Compound, Symmetry, System, Functional, Remark, Result
GaB2N3, Amm2, -, RPA@r²SCAN, doubtful: the cell and its end members may not have kept one structure, ΔH_mix relative to BN (P-6m2) and GaN (P-6m2) 106.1 meV per atom
ordered NbW0.5Mo1.5(010), Cmmm, film thickness 6.7 Å, HSE06, doubtful: it includes the strain energy of another functional's geometry, γ_surf 3.33 J/m^2
IrBiO4, -, "(001) film, approximately 7 Å thick, indexed in the ordered unit cell, with P on the outermost Bi sites", r2SCAN, -, electron affinity 7.14 eV
Ga3AlN2Sb2, P1, "Sb_Ga^{0} (site 6 of 6), simulation box of 32 atoms", r²SCAN+SOC, -, N(E) within ~0.4 eV of E_F 0.200 states/eV per atom
In3Se2, Fdd2, -, r2SCAN, -, N(E) within ~0.2 eV of E_F 0.172 states/eV per atom
MnGaSn, -, "(001) film, ~12 Å thick, outermost Sn replaced by Ge", HISS, doubtful, work function 4.84 eV
La2Pd2PAsO2, P4mm, "V_La^{0} (site 1 of 2), relative to the pure elements, supercell of 32 atoms", r²SCAN+D3(BJ)+SOC, -, formation enthalpy 7.76 eV
ZrCoGe, Pnma, "(001) surface, 14.3 Å film", PBEsol, -, γ_surf 2.63 J/m^2
InAl3As3Sb, Amm2, -, HISS+SOC, -, calculated largest eigenvalue gap in the neighborhood of the Fermi level 1.472 eV; calculated E_LUMO − E_HOMO 1.472 eV
Hf5Ru4Zn(110), P4/mmm, film thickness 9.1 Å, HSE06, doubtful: it includes the strain energy of another functional's geometry, γ_surf 2.41 J/m^2
KNi2TeSe, Cmcm, -, LDA, doubtful: it includes the strain energy of another functional's geometry, formation energy -0.48 eV atom⁻¹
AgSn2Bi, P21/m, "In_Sn, substitution level 1/12", r2SCAN, -, substitution energy -0.19 eV